Rb2LiGaF6 in Fm-3m, No. 225 | GGA-PBEsol | E_form -2.85 eV/atom
SrNiGe2 in R-3m | HSE06 hybrid DFT (remark: doubtful: it includes the strain energy of another functional's geometry) | E_form -0.53 eV/atom
CaNi2Ge2 in I4/mmm, No. 139 | GGA-PBEsol | E_form -0.59 eV/atom
arsenopyrite-type RuSbTe | GGA-PBEsol | E_form -0.34 eV/atom
Sc3Sb2S in Immm, No. 71 | GGA-PBEsol | E_form -1.28 eV/atom
CdZn6S7 in R3m, No. 160 | PET-MAD-S 1.6+D3(BJ) (machine-learned potential) | E_form -1.02 eV/atom
CsLiO2Cl in Cm | GGA-PBEsol | E_form -1.22 eV/atom
Rh3Ga2Al in P4/mmm, No. 123 | AM05 | E_form -0.85 eV/atom
VW2N3 in Cm | PET-MAD-S 1.6 (machine-learned potential) | E_form -0.64 eV/atom
Rb2Mg2H4ClF in I4/mmm, No. 139 | GGA-PBEsol | E_form -0.99 eV/atom
CoPd2In2 in P3m1 | r2SCAN meta-GGA (remark: doubtful) | E_form -0.19 eV/atom
HfOsIrAl in F-43m, No. 216 | PET-OMAD-S (machine-learned potential) | E_form -0.77 eV/atom
RbZn2AlS4 in I-42m, No. 121 | PET-MAD-S 1.6+D3(BJ) (machine-learned potential) | E_form -1.13 eV/atom
CaPdGeSi2 in I4mm | RPA@r²SCAN | E_form -0.42 eV/atom
KCuSe in P-6m2, No. 187 | r2SCAN meta-GGA | E_form -0.81 eV/atom
AuCuAsO4 in I-4, No. 82 | GGA-PBEsol | E_form -0.62 eV/atom
TaZr2C3 in P4/nmm, No. 129 | DFT-LDA (remark: doubtful: it includes the strain energy of another functional's geometry) | E_form -0.87 eV/atom
Zn4SSe2Te in P-4m2 | GGA-PBEsol | E_form -0.61 eV/atom
ordered AgGeSiAs2.5P0.5 in P1, No. 1 | HSE06 hybrid DFT | E_form -0.02 eV/atom
ordered CdS0.4Se0.4Te0.2 in R3m, No. 160 | PET-OMat-S (machine-learned potential) | E_form -0.43 eV/atom
In2Ga2NAs3 in R3m, No. 160 | HSE06 hybrid DFT (remark: doubtful: it includes the strain energy of another functional's geometry) | E_form -0.02 eV/atom
ordered Ti3Mo0.5W0.5Co2 in I4/mmm, No. 139 | MS-B86bl | E_form -0.27 eV/atom
In2GaAsBi2 in I-4m2, No. 119 | HSE06 hybrid DFT | E_form -0.13 eV/atom
Ca2MgY in P4mm | HSE06 hybrid DFT (remark: doubtful: it includes the strain energy of another functional's geometry) | E_form 0.00 eV/atom
CsRbSnBrCl3I2 in C2 | r2SCAN meta-GGA | E_form -1.53 eV/atom
NbRu2Cu in Fm-3m, No. 225 | PET-MAD-S 1.6 (machine-learned potential) | E_form -0.12 eV/atom
Sr2PtRh3 in R-3m, No. 166 | r2SCAN meta-GGA | E_form -0.48 eV/atom
SrMgPd2 in R-3m | GGA-PBEsol | E_form -0.54 eV/atom
Al5P3O3 in Pmm2 | r2SCAN meta-GGA | E_form -1.64 eV/atom
RbCsTe in P4/nmm, No. 129 | SevenNet-0 (machine-learned potential) | E_form -1.01 eV/atom
ScAlBi2O6 in Cm, No. 8 | GGA-PBEsol | E_form -2.24 eV/atom
YTlSSe in P-6m2, No. 187 | GGA-PBEsol | E_form -1.44 eV/atom